DFT results

crystal  space group  system  method  result  experiment
defect chalcopyrite cadmium indium telluride  -  -  WC  theoretical smallest direct gap 0.813 eV  smallest direct gap = 1.25 eV
monoclinic MnBiS2Cl  C2/m, monoclinic  biaxial ε∥ = +1%, (001) plane  SCAN  largest single-site spin moment (m_max) 4.481 Bohr magnetons  -